Ca<sub>2</sub>Ga<sub>2</sub>SiO<sub>6</sub>(OH)<sub>2</sub> (space group I-42m), holes
functional: HSE06+SOC
remark: The holes are so heavy that they may hop rather than move in bands, which the calculation assumes
thermopower S with 1e+18 carriers/cm³ at 300 K: 785 μV/K
thermopower S with 1e+19 carriers/cm³ at 300 K: 586 μV/K
thermopower S with 1e+20 carriers/cm³ at 300 K: 387 μV/K
thermopower S with 1e+21 carriers/cm³ at 300 K: 184 μV/K

CaLa<sub>2</sub>PdO<sub>6</sub> (calcium lanthanum palladium oxide) (space group P2<sub>1</sub>/c), conduction electrons
functional: HSE06+SOC
thermopower S with 1e+18 carriers/cm³ at 300 K: -689 μV/K
thermopower S with 1e+19 carriers/cm³ at 300 K: -491 μV/K
thermopower S with 1e+20 carriers/cm³ at 300 K: -298 μV/K
thermopower S with 1e+21 carriers/cm³ at 300 K: -130 μV/K